First-principles data

Crystal & Symmetry & Theory & Density [g/cm³] & Energy above competing phases [meV/atom] & Cohesive energy [eV/atom] \\
\hline
Mo1 O6 Rb4 & #5 & r2SCAN meta-GGA & 3.57 & 54 & 4.14 \\